compound & symmetry & system & theory & result \\
\hline
rhombohedral InSc$_{3}$Se$_{3}$S$_{3}$ & R3, No. 146 & superlattice period 1 + 1 & PET-OMat-S (machine-learned potential) & bulk modulus 69 GPa \\
monoclinic ordered Zr$_{0.5}$Ti$_{0.5}$SeS & Cm, No. 8 & superlattice period 1 + 1 & LDA & density of states within about 0.4 eV of the Fermi level 0.235 states/eV per atom \\
NaSrSb & F-43m & - & r²SCAN+D3(BJ) & calculated band gap 2.02 eV \\
BaBiN3 & Pm-3m & - & PET-MAD-S 1.6 (machine-learned potential) & volume 16.6 Å³/atom \\